Crystal	Symmetry	Method	Result
Ba6Pt2Ag	R3, #146	DFT (r2SCAN)	ρλ product along the least favorable axis 49.3 ×10⁻¹⁶ Ω m²
Rb2TlPuSe4	P2/m, #10	r2SCAN+rVV10	ρλ product along the least favorable axis 748 ×10⁻¹⁶ Ω m²; transport spin polarisation -32 %
Ti2NiRhSb2	R3m, #160	DFT (r2SCAN)	ρλ product along the least favorable axis 190 ×10⁻¹⁶ Ω m²
Au8In2Bi	P-1, #2	DFT (r2SCAN)	ρλ product along the least favorable axis 23.3 ×10⁻¹⁶ Ω m²